First-principles data

Within r²SCAN-D4/SMD//B3LYP-D4, the aqueous oxidation of the Si-Ge bond of Si(GeH3)(OH)2-GeH3 (a cluster model of SiGe) by peracetic acid with HF (stepwise oxidation by 1 molar preassociated etchant with 3 added explicit waters) (remark: this method missed its lab check; the change with temperature is unreliable; ωB97M-V's barriers for Ge and SiGe are far above those from measured etch rates) is found to have a log10(k_Eyring/s⁻¹) per bond at 80 °C with 1 mol/L pre-associated etchant of 2.5.